Simulation summary

Formula	Space group	Case	Functional	Remark	Result
Hf$_{2}$CrB$_{6}$	P6/mmm	-	PBEsol	-	bulk modulus B$_{0}$ 254 GPa
BaSr2Lu4O9	R32	-	SevenNet-l3i5 (machine-learned potential)	-	Hill-averaged shear modulus G$_{H}$ 56.82 GPa; E$_{VRH}$ 146.1 GPa; elastic constant C$_{11}$ 203.8 GPa; elastic constant C$_{12}$ 81.90 GPa; elastic constant C$_{13}$ 53.74 GPa; elastic constant C$_{33}$ 234.5 GPa
ZrCu4Zn	F-43m	neutral Cu-on-Zr antisite, 24-atom cell	r2SCAN	-	near-Fermi-level density of states (DOS, window half-width ≈ 0.4 eV) 0.434 states/eV per atom
Zr$_{4}$CN$_{3}$(11$\bar{2}$0) surface	P$\bar{3}$m1	6.4 Å thin film	HISS	-	work function φ 3.60 eV
NbWPd$_{2}$Si$_{2}$(010) surface	P2$_{1}$/m	7.4 Å thin film	TM	-	computed E$_{g}$ 0.00 eV
Fe$_{6}$SiSnGe	P$\bar{6}$	-	PBEsol	-	near-Fermi-level density of states (DOS, window half-width ≈ 0.4 eV) 0.807 states/eV per atom; degree of spin polarisation around E$_{F}$ -68.34 %; maximum site-projected spin moment 2.312 μ_B; MAE (positive for easy axis) -0.034 meV/atom; magnetocrystalline anisotropy constant K (K > 0 for an easy axis) -0.427 MJ/m³; M$_{orb}$ for the most magnetic atomic species 0.056 μ_B
Sr$_{2}$PtAuN	P4/mmm	neutral strontium vacancy defect ($\mathrm{Vac_{Sr}}$), 30-atom simulation cell	vdW-DF3-opt1	-	near-Fermi-level density of states (DOS, window half-width ≈ 0.4 eV) 0.425 states/eV per atom
Pt$_{3}$Ni$_{4}$(11$\bar{2}$0) surface	R3m	5.3 Å thin film	MEAM (force field)	-	surface energy per unit area 2.00 J m⁻²
W$_{2}$RhAl$_{5}$	P4/mmm	neutral aluminum vacancy defect ($\mathrm{Vac_{Al}}$) (next to 8 Al and 4 W), 32-atom simulation cell	r2SCAN	-	mean outward relaxation of the nearest neighbours around the defect -0.028 angstrom; largest displacement magnitude among host-lattice atoms 0.080 angstrom
Fe2PtPdNi2	P4/mmm	(101) surface, 5.1 Å film	LDA	-	computed E$_{g}$ 0.00 eV
Y$_{4}$Sc$_{3}$(101) surface	I4/mmm	13.6 Å thin film	optPBE-vdW	-	near-Fermi-level density of states (DOS, window half-width ≈ 0.2 eV) 1.815 states/eV per atom
MgY$_{2}$Se$_{3}$(001) surface	I4/mmm	8.6 Å thin film	r2SCAN	-	work function φ 2.10 eV
merenskyite (PdTe$_{2}$)	-	sulfur at the tellurium position ($\mathrm{S_{Te}}$), sublattice concentration 1/36	HISS	-	near-Fermi-level density of states (DOS, window half-width ≈ 0.4 eV) 0.367 states/eV per atom
Rb$_{2}$ZrBr$_{6}$(111) surface	Fm$\bar{3}$m	12.3 Å thin film	HISS	-	IP 7.61 eV
Pt	I4/mmm	substitutional rhodium atom ($\mathrm{Rh_{Pt}}$), sublattice concentration 1/32	PBEsol	-	substitution energy E$_{sub}$ 0.14 eV
Sb$_{4}$STe$_{5}$	Cm	2D form, 3-layer-thick film	rVV10	doubtful	IP 4.64 eV
D019 TiCo$_{3}$(0001) surface	P6$_{3}$/mmc	8.2 Å thin film	r2SCAN	doubtful	surface energy per unit area 2.15 J m⁻²
NbCo2	P63/mmc	(10-10) surface, 8.2 Å film	PBEsol	-	near-Fermi-level density of states (DOS, window half-width ≈ 0.2 eV) 1.480 states/eV per atom; degree of spin polarisation around E$_{F}$ 0.85 %; maximum site-projected spin moment 0.758 μ_B
InGa4N2As3	R3m	-	r2SCAN	-	volume 18.9 Å^3/atom
Hf$_{2}$Ir(001) surface	I4/mmm	5.2 Å thin film	r2SCAN	-	surface energy per unit area 2.28 J m⁻²
BeTlCl3	C2/m	(110) surface, 13.6 Å film	PBEsol	-	electron affinity (EA) 2.68 eV
YHOSe	P2$_{1}$/m	-	r²SCAN+D3(BJ)-ATM	-	volume 16.6 Å^3/atom
NiPd$_{3}$Cu$_{2}$Sn$_{2}$	Pmmm	-	HSE06	-	computed E$_{g}$ 0.00 eV
In2AsSb	P4/nmm	(100) surface, 11.3 Å film	SevenNet-0 (machine-learned potential)	-	surface energy per unit area 0.13 J m⁻²
LaRhNiSnAs(100) surface	P4/nmm	8.6 Å thin film	vdW-DF-cx	doubtful: it includes the strain energy of another functional's geometry	surface energy per unit area 1.28 J m⁻²
gunningite (H$_{2}$ZnSO$_{5}$)	-	neutral zinc vacancy defect ($\mathrm{Vac_{Zn}}$), 36-atom simulation cell	r²SCAN+rVV10	-	M$_{tot}$ per cell 2 μ_B; maximum site-projected spin moment 0.266 μ_B
Rb$_{3}$NaW$_{2}$O$_{8}$	P$\bar{3}$m1	molybdenum at the tungsten position ($\mathrm{Mo_{W}}$), sublattice concentration 1/6	r2SCAN	-	computed largest spacing between adjacent energy levels near the Fermi level 5.159 eV; computed E$_{gap}$ (HOMO-LUMO) 5.159 eV
GaAl6P7	R3	neutral Cu interstitial, 28-atom cell	r²SCAN+rVV10	-	computed largest spacing between adjacent energy levels near the Fermi level 1.740 eV; computed E$_{gap}$ (HOMO-LUMO) 0.000 eV
Co2Cu2Al	I4/mmm	-	SevenNet-l3i5 (machine-learned potential)	doubtful: it relaxed to a cell whose proportions differ from the given one's by over 8%	heat of formation -0.12 eV/atom
BeP$_{2}$	C2/c	-	HSE06	-	heat of formation -0.41 eV/atom
Hg$_{2}$ZnSTe$_{2}$(100) surface	I$\bar{4}$m2	6.5 Å thin film	r²SCAN+D3(BJ)-ATM	-	IP 5.17 eV
VFe$_{4}$AlSi$_{2}$	R$\bar{3}$m	zirconium at the vanadium position ($\mathrm{Zr_{V}}$), sublattice concentration 1/4	r2SCAN	-	substitution energy E$_{sub}$ 1.37 eV